Computed values

At the r²SCAN level, monoclinic Fe1 Ni1 Se4 [P2_1/c] shows a bulk modulus B of 91 GPa.
At the r²SCAN level, Pr2Zn3Ge6 [Cmcm] shows a volume-normalised absorption cross-section of a small spherical particle in water over 400–700 nm of 9.0 μm²/μm³ and a volume-normalised absorption cross-section of a small spherical particle in water over 700–1350 nm of 3.5 μm²/μm³.
At the r2SCAN+U level, tetragonal Ca1 Fe1 O2 [P-42_1m] shows a highest spin moment in any atom-centred sphere of 3.35 Bohr magnetons and a ΔE (lowest non-altermagnetic order minus lowest altermagnetic order) of -14 meV per magnetic atom.
At the r²SCAN level, Zn4Ga4Al [I4/mmm] shows a R at λ = 450 nm of 90 %, a R at λ = 550 nm of 88 %, a R at λ = 633 nm of 86 % and a R at λ = 650 nm of 85 %.
At the r2SCAN+U level, orthorhombic Co1 F6 Li1 Rb2 [Immm] shows a formation energy per atom of -2.78 eV/atom.
At the r²SCAN level, tetragonal Au2 Mg1 Ni1 [P4/mmm] shows a bulk modulus B of 137 GPa.
According to r²SCAN, monoclinic Hf1 Mo6 O24 Tl8 [C2/m] has a nearest-neighbour bond length d(Mo–O) of 1.75 Å, a nearest-neighbour bond length d(Hf–O) of 2.07 Å and a nearest-neighbour bond length d(Tl–O) of 2.55 Å.
According to r²SCAN, monoclinic Au2 Zn4 Zr3 [C2/m] has a relative change in magnetic moment per unit volumetric strain, (dM/M)/(dV/V) of 7.22 and a bulk modulus of elasticity of 118 GPa.
According to r²SCAN, hexagonal Co1 In1 Ti1 [P-62m] has a shear modulus G of 40.5 GPa, an E of 110 GPa, a Poisson's coefficient ν of 0.36, a density of 7.79 g/cm³, a bulk modulus of elasticity of 130 GPa and a universal anisotropy index A^U of 2.5.
At the r2SCAN+rVV10 level, triclinic C9H13ClNO2P [P-1] shows a m*_h,b of 3.8 m₀.
According to r²SCAN, tetragonal F2 Ru1 Y2 [I4/mmm] has a L* (CIELAB colour) of 74, a colour parameter a* of -6, a CIELAB b* (+ yellow, − blue) of 16 and a CIELAB chroma C* of 17.
According to r²SCAN, LuNi5 [P6/mmm] has a N(E_F) of 0.72 per eV per atom.
At the r²SCAN level, YNi4Zn8 [I4/mmm] shows a resistivity–mean free path product along the worst axis of 14.8 ×10⁻¹⁶ Ω m².
According to r²SCAN, LaTiIr2Al [I-4m2] has a La 5d partial density of states at the Fermi level per eV per La atom of 0.79, a La 4f partial density of states at the Fermi level per eV per La atom of 0.091, a Ti 3d partial density of states at the Fermi level per eV per Ti atom of 0.98, an Ir 5d partial density of states at the Fermi level per eV per Ir atom of 0.33 and an Al 3p partial density of states at the Fermi level per eV per Al atom of 0.53.
According to r2SCAN+rVV10, monoclinic Mo1 Na1 Rb1 S4 [P2_1/m] has an energy above the convex hull of 33 meV/atom, an atomisation energy per atom of 3.93 eV/atom and a density of 2.90 g/cm³.
According to r²SCAN, the 193Ir Mössbauer spectrum of monoclinic Co1 Ir1 S4 [P2_1/c] has a chemical isomer shift of Ir relative to iridium metal of -0.73 mm/s.
At the r²SCAN level, orthorhombic Ag1 Cr1 S4 Ti1 [I2_12_12_1] shows an electron occupation of the 4d subshell per silver atom of 9.7, a silver 4d band centre (filled states only, valence band top at zero) of -3.80 eV, an electron occupation of the 3d subshell per chromium atom of 4.7, a chromium 3d band centre (filled states only, valence band top at zero) of -2.48 eV, an electron occupation of the 3d subshell per titanium atom of 2.5 and a titanium 3d band centre (filled states only, valence band top at zero) of -3.36 eV.
According to r²SCAN, tetragonal Ce4 Np1 S10 [I4/m] has an electron occupation of the 5d subshell per cerium atom of 2.0, an electron occupation of the 4f subshell per cerium atom of 1.1, a cerium 4f band centre (filled states only, valence band top at zero) of -0.73 eV, an electron occupation of the 6d subshell per neptunium atom of 2.2, an electron occupation of the 5f subshell per neptunium atom of 4.0 and a neptunium 5f band centre (filled states only, valence band top at zero) of -0.39 eV.
According to r²SCAN, orthorhombic F7 In2 Na1 [Cmmm] has a m_e* of 0.49 m₀.
According to r2SCAN+rVV10, BaAuAs2 [Cmcm] has an interband imaginary permittivity ε″ at 3 eV of 9.3 and an interband imaginary permittivity ε″ at 5 eV of 7.8.
According to r2SCAN+rVV10 shifted to the HSE06 gap, orthorhombic C5H4O2 [Pna2_1] has a refractive index along the a axis at 589 nm of 1.88, a refractive index n_b at 589 nm of 1.68 and a c-axis refractive index at 589 nm of 1.92.
According to r²SCAN, orthorhombic Au6 Mg5 Sn1 [Cmmm] has an average Bader volume of Mg of 5.7 Å^3, an average Bader volume of Au of 28.0 Å^3 and an average Bader volume of Sn of 20.2 Å^3.
At the r²SCAN level, rhombohedral Ga1 Ru3 Sc2 [R-3m] shows a resistivity–mean free path product along the worst axis of 13.4 ×10⁻¹⁶ Ω m² and a spin polarisation of the current of 6 %.
According to r²SCAN, W5Mo [Cmmm] has a real relative permittivity (n² − k²) at 633 nm of 6.4 and an imaginary part of the relative permittivity at 633 nm of 27.